First-principles data

* (bis(trimethylsilyl)amido)diethylindium adsorbed on bare Cu(111), molecular adsorption, coverage 0.67 nm⁻²: r2SCAN+rVV10 total Bader charge summed over the adsorbate atoms, net of nuclear charge -0.21 e, adsorbate-induced work function change -0.65 eV
* clean Si-Co-Si trilayer-terminated CoSi2(111), S atom (bonded to 2 O, and to Co of the surface) of intact adsorbed SO2, 0.91 nm⁻² coverage: RPBE ΔSCF on r2SCAN+rVV10 geometries (remark: its lab check passed, but had no case like this) S 2p3/2 binding energy (referenced to the Fermi level, calibrated to one measured line) 164.86 eV
* dissociation of IrH(PF3)4⁺ into IrH(PF3)3⁺ and PF3 in the gas phase: ωB97M-V//ωB97X-D3(BJ) (remark: not checked against measurements) energy of dissociation at 0 K 1.85 eV
* amorphous SiO2 film surface with an areal OH density of 4.1/nm², reaction O-H* + AlMe2(OiPr) → O-AlMe(OiPr)* + CH4 (AlMe2(OiPr) = isopropoxodimethylaluminium) at a full inhibitor layer of acetic acid (bound by AcOH + OH* → C2H3O2* + H2O; 3.4 per nm²), surface cell area 1.45 nm²: r2SCAN+rVV10 (remark: not checked against measurements; one patch of a glass that a learned potential made; the slab has a lower form) ΔE_rxn (separated reactants → adsorbed products) -2.63 eV
* the reaction SiCl3OC(CH3)(CHC(CH3)(O))* → SiCl2OC(CH3)(CHC(CH3)(O))* + Cl* on Ni/Si-terminated NiSi(111): harmonic transition-state theory on optB88-vdW//rev-vdW-DF2 (remark: the same calculation in rev-vdW-DF2 missed its lab check on barriers; the surface itself rearranges; the saddle is mainly another motion than the bond's breaking) 300 °C reverse rate constant per site at unit coverages, log10(k/s⁻¹) -8.6
* gas-phase dissociation P(iPr)Cl2 → PCl2 + iPr: B2GP-PLYP-D3(BJ)//ωB97X-D3(BJ) (remark: not checked against measurements) D_0 2.76 eV
* monoclinic HfO2 [P21/c], Ni on Hf's site, charge +1, spin 1/2, about C1 symmetry, nucleus: Ni with 6 O at 1.84 to 2.06 Å, part of the defect, 1.95 Å from the atom with the most spin: PBEsol on HSE06 geometries (remark: transition-metal guests' couplings missed their lab check; a lower, rearranged state exists; the ground state is unsure; the orbital term is left out, and may be large) axial nickel-61 hyperfine coupling constant b (convention A∥ = a + 2b) -2.18 MHz
* the reaction CHCHCHCHCHO* + O* → CHCHCCHCHO* + OH* on Ru(0001): harmonic transition-state theory on rev-vdW-DF2 (remark: this method missed its lab check on barriers) log10 of the forward reaction rate per site in s⁻¹ at unit coverages and 200 °C -1.1, log10 of the forward reaction rate per site in s⁻¹ at unit coverages and 300 °C 1.4, log10 of the forward reaction rate per site in s⁻¹ at unit coverages and 400 °C 3.2, 300 °C reverse rate constant per site at unit coverages, log10(k/s⁻¹) 4.3
* CsCl-type TiFe, cell and coordinates from the r²SCAN meta-GGA: HSE06 ⟨vF⟩ 6.65 ×10⁵ m/s
* bond-breaking step CH3OH* → CH2OH* + H* on chlorine-precovered rhodium (111), 6.0 Cl nm⁻², supercell area of 1.01 nm²: optB88-vdW//rev-vdW-DF2 (remark: not checked against measurements) ΔE of reaction with adsorbates at infinite separation 0.27 eV
* reaction IrClBr3(g) + e⁻ → IrBr3(g) + Cl⁻(g): PBE0-D3(BJ)//ωB97X-D3(BJ) (remark: not checked against measurements; a ground state's spin is unsure) Eth (thermochemical, 0 K) -1.19 eV
* fcc Ag, cell and coordinates from the r²SCAN meta-GGA: LAK + Boltzmann transport with a constant mean free path (remark: not checked against measurements) transverse orbital magnetoresistance Δρ/ρ at Bλ = 100 T nm (averaged over three axes) 0.042 %, transverse orbital magnetoresistance Δρ/ρ at Bλ = 1000 T nm (averaged over three axes) 2.1 %, orbital Δρ/ρ (B ∥ I, three-axis average, Bℓ = 100 T nm) 0.082 %, orbital Δρ/ρ (B ∥ I, three-axis average, Bℓ = 1000 T nm) 4.0 %